DFT results

compound  case  functional  remark  electron barrier (interface that the polarization points away from) [eV]  electron barrier (interface that the polarization points toward) [eV]  hole barrier (interface that the polarization points away from) [eV]  hole barrier (interface that the polarization points toward) [eV]
Pca2_1 Hf0.5Zr0.5O2(111) ferroelectric capacitor with Pt(111) electrodes under short-circuit boundary conditions  6 cation planes thick, ordered alloy, fcc Pt strained to fit the film, abrupt single-domain model, polarization counted from cubic fluorite, with 1/2 O removed and 1/2 N added for each outermost cation at its top interface, polarized toward the top interface  RPBE on r2SCAN+rVV10 geometries  the same calculation in HSE06 missed its lab check; an electrode reconstructed  2.14  1.97  2.00  2.17